Computed values

amorphous HfO2 with 6.7 OH per nm², carrying the product of O-H* + WF6 → O-WF5* + HF, reaction WF5* + H2 → WHF4* + HF, 1.19 nm² cell
functional: rev-vdW-DF2//r²SCAN+rVV10
remark: not checked against measurements; one patch of a glass that a learned potential made; the precursor's own reaction is doubtful
activation barrier from the adsorbed state: 1.63 eV
ETS − E(separated reactants): 1.53 eV
reaction energy to the adsorbed products, relative to the separated reactants: 0.55 eV
reaction energy to the fully separated products, referenced to the separated reactants: 0.89 eV
energy cost of desorbing the volatile by-product: 0.34 eV

pristine TiN(100), reaction [C6H13S]* + Mo(CO)6 → [C6H13S]Mo(CO)5* + CO at a full inhibitor layer of hexanethiol (bound by HexSH → C6H13S* + ½ H2; 5.6 per nm²), supercell area of 1.78 nm²
functional: rev-vdW-DF2//r²SCAN+rVV10
remark: not checked against measurements; from a constrained structure, not a true saddle; its electronic state is in doubt
activation barrier from the adsorbed state: 6.18 eV